When the reaction Hf(NMe2)4 → HfC8H24N4(H)* (in which the surface's O-H bond parts, with what it took from the surface in brackets; Hf(NMe2)4 = tetrakis(dimethylamido)hafnium) at a full inhibitor layer of octylphosphonic acid (bound by OctPO3H2 + OH* → PC8H17O3* + H* + H2O; 5.0 per nm²), less one molecule per cell, on OH-terminated amorphous HfO₂ (6.7 OH nm⁻²) (at a gas pressure of 10 Pa, in a 1.19 nm² simulation cell) is calculated with transition-state theory on optB88-vdW//r2SCAN+rVV10 (remark: not checked against measurements; from a constrained structure, not a true saddle; one patch of a glass that a learned potential made; the reference layer relaxed to a lower form; with estimated vibrations), the activation energy of the reaction from the adsorbed state, from the local Arrhenius slope at 250 °C is 3.78 eV, the log10[k(250 °C)/s⁻¹] for the adsorbed precursor state reacting is -26.5 and the log10 of the probability of reaction per gas-surface collision at 250 °C is -36.5.
When the reaction F* + Hf(NEtMe)4 → NEtMe* + HfF(NEtMe)3 (Hf(NEtMe)4 = tetrakis(ethylmethylamido)hafnium) on TiN(111), with a full layer of F in the places of the next N (0.93 nm² cell, gas at 10 Pa) is calculated with transition-state theory on r2SCAN+rVV10 (remark: this method missed its lab check on sticking probabilities; a higher saddle may lie on the way; a structure isn't fully relaxed; crowded by its periodic images), the activation energy of the reaction from the adsorbed state, from the local Arrhenius slope at 250 °C is 1.90 eV, the log10 A (s⁻¹), reaction from the adsorbed state, 250 °C is 9.9, the log10[k(250 °C)/s⁻¹] for the adsorbed precursor state reacting is -8.5, the log10 of the back-reaction rate constant in s⁻¹ at 250 °C is -1.3 and the log10 of the probability of reaction per gas-surface collision at 250 °C is -19.4.
When the reaction O-H* + Si(NCO)4 → O-Si(NCO)3* + HNCO at a full inhibitor layer of (dimethylamino)trimethylsilane (bound by SiMe3(NMe2) + H* → SiC3H9* + C2H7N; 0.7 per nm²) on methylated amorphous SiO₂ as a model for SiOCH, with 2.8 Si–CH₃ nm⁻² and 1.4 OH nm⁻² (at a gas pressure of 10 Pa, in a 1.45 nm² simulation cell) is calculated with transition-state theory on optB88-vdW//r2SCAN+rVV10 (remark: not checked against measurements; one patch of a glass that a learned potential made; the slab may have a lower form; with estimated vibrations), the activation energy of the reaction from the adsorbed state, from the local Arrhenius slope at 250 °C is 1.73 eV, the log10[k(250 °C)/s⁻¹] for the adsorbed precursor state reacting is -5.6, the log10 of the back-reaction rate constant in s⁻¹ at 250 °C is -4.6, the Arrhenius desorption energy E_des of the gaseous product, T = 250 °C is 0.35 eV, the log10 of the rate coefficient for desorption of the gaseous product in s⁻¹ at 250 °C is 11.9 and the log10 of the probability of reaction per gas-surface collision at 250 °C is -15.2.
We ran transition-state theory on r2SCAN+rVV10 on the reaction [C2H3O2]* + CoCp(CO)2 → [C2H3O2]Co(C5H5)(CO)* + CO (CoCp(CO)2 = dicarbonyl(cyclopentadienyl)cobalt) at a full inhibitor layer of acetic acid (bound by AcOH → C2H3O2* + ½ H2; 6.7 per nm²) on clean Cu(111) (at a gas pressure of 10 Pa, in a 1.48 nm² simulation cell) (remark: not checked against measurements; its electronic state is in doubt; with estimated vibrations) and found that its activation energy of the reaction from the adsorbed state, from the local Arrhenius slope at 250 °C is 1.67 eV, its log10 A (s⁻¹), reaction from the adsorbed state, 250 °C is 12.6, its log10[k(250 °C)/s⁻¹] for the adsorbed precursor state reacting is -3.5, its log10 of the back-reaction rate constant in s⁻¹ at 250 °C is 12.6 and its log10 of the probability of reaction per gas-surface collision at 250 °C is -17.5.